{"compound": "(101) surface of α-cristobalite SiO₂ with a single-silanol density of 4.9 nm⁻²", "system": "Cl atom (in Cl3H2NTa; bonded to Ta; accepting an H bond from O; one of 3 alike) of the adsorbed product of the step O-TaCl4* + NH3 → O-TaCl3(NH2)* + HCl (earlier: TaCl5 binds at O-H and loses Cl as HCl), surface coverage 0.61 nm⁻²", "method": "r²SCAN ΔSCF on r²SCAN+rVV10 geometries", "remark": "its lab check passed, but had no case like this; the product may have lower forms", "binding energy E_b of the chlorine 2p3/2 level with respect to the vacuum level of the surface without adsorbates (calibrated to one measured line) [eV]": 204.61}
{"compound": "the gas-phase protolysis Nb(NH2)Cl4 + NH3 → Nb(NH2)2Cl3 + HCl", "method": "ωB97X-D3(BJ)", "entropy of the singlet transition state relative to the separated reactants at 298 K and 1 bar [J/(mol K)]": -146.0, "zero-point vibrational energy contribution to the enthalpy of activation from separated reactants along the singlet path [kJ/mol]": -5.4}
{"compound": "Al₂Au", "space_group": "Fm-3m", "system": "vacancy-assisted tungsten migration, on the Al sublattice, in a pair with one Al vacancy", "method": "r²SCAN", "remark": "not checked against measurements; activation energies built on it missed their lab check", "migration barrier in all three dimensions [eV]": 2.29, "highest transition-state energy among the impurity hops, referenced to the ground-state impurity–vacancy complex [eV]": 2.29}
{"compound": "pristine Ru(0001)", "system": "band of the umbrella of CH3 bonded to In (2 modes per cell) at the reacting site after the step InMe3 → InMe2* + Me*, cell covering 1.0 square nanometres", "method": "rev-vdW-DF2", "remark": "such values missed their lab check in r2SCAN+rVV10; the product may have lower forms", "intensity-weighted ⟨ν̃_harm⟩ [cm^-1]": 1096}